First-principles data

r2SCAN+rVV10 predicts that interstitial O in HgCdTe2 (R3m) has an O binding energy (one added atom) of 0.30 eV, a change in cell volume induced by one extra oxygen atom of 7.6 Å3 and a M_tot(host cell + one O atom) − M_tot(host cell) of 0.00 μ_B.

r2SCAN predicts that an O interstitial in MgB7 (magnesium heptaboride) (Imma) has an O binding energy (one added atom) of 3.99 eV, a change in cell volume induced by one extra oxygen atom of 8.3 Å3 and a M_tot(host cell + one O atom) − M_tot(host cell) of 0.00 μ_B.

r2SCAN gives interstitial O in ScHf2Sn (Cmcm) an O binding energy (one added atom) of 5.42 eV, a change in cell volume induced by one extra oxygen atom of 2.3 Å3 and a M_tot(host cell + one O atom) − M_tot(host cell) of 0.00 μ_B.

r2SCAN gives an O self-interstitial in Zn2Co3O8 (P4332) an O binding energy (one added atom) of -1.25 eV, a change in cell volume induced by one extra oxygen atom of 6.8 Å3, a M_tot(host cell + one O atom) − M_tot(host cell) of 0.00 μ_B and a magnitude of the relaxation volume of a single O interstitial of 6.77 Å3.